Simulation summary

HSE06@PBE predicts that the (11-20) surface of InGaAlN3 (P3m1) (8.1 Å film) has a theoretical smallest direct gap of 2.092 eV.
HSE06@PBE predicts that the (010) surface of Ge3STe2 (Cm) (8.1 Å film) has an ionization potential of 4.98 eV.
r2SCAN gives Zr_Nb (site 1 of 2) in NbSiC₂ (#156) (1 in 8) a lattice constant a of 3.235 Å, a lattice constant c of 10.96 Å, a mean distance from the doped site to its 4 nearest neighbours of 2.163 Å and a change in volume per atom of 1.042 %.
r2SCAN predicts that MnAu4 (I4/m) has a density of states within about 0.2 eV of the Fermi level of 0.283 states/eV per atom, a spin polarisation near the Fermi level of -5.26 % and a largest spin moment on one atom of 4.168 μB. When it is measured, the ordered moment is 4.15 μB (for Mn, ordered alloy).
LDA predicts that the ordered Hf₀.₅Ti₀.₅O₂ (110) surface (#26) (3.6 Å film) has an ionization potential of 7.76 eV.
HSE06 gives the AgLiNa₃Cl₃Br₂ (100) surface (#44) (6.0 Å film) an ionization potential of 5.91 eV.
PBE predicts that V_Sr⁰ in scheelite-type strontium tungstate (24-atom cell, from the pure elements) has a formation energy of 10.89 eV.
r2SCAN gives Ga_Zn in ordered ZnSe₀.₂₅S₀.₇₅ (#215) (1 in 16) a lattice constant a of 5.481 Å, a mean distance from the doped site to its 4 nearest neighbours of 2.486 Å and a change in volume per atom of 1.280 %.
SevenNet-l3i5+D3(BJ) (machine-learned potential) gives ordered Mg₂TiSi₀.₅Ge₀.₅O₆ (#146) an elastic constant C44 of 78.40 GPa and a highest zone-centre vibration of the computed cell of 772.3 cm⁻¹.
PBE gives AlSc₅N₆ (#12) (remark: doubtful: the gap is so narrow that the bands may be crossed or inverted) a theoretical smallest direct gap of 0.389 eV.
PBE gives the Cd₂Pb₃SeTe₄ (11-20) surface (#166) (8.8 Å film) an electron affinity of 3.89 eV.
r2SCAN gives V_Ga⁰ in B2 GaRu (32-atom cell) a mean outward shift of the defect site's first shell of neighbours of 0.003 Å and a largest shift of a host atom of 0.053 Å.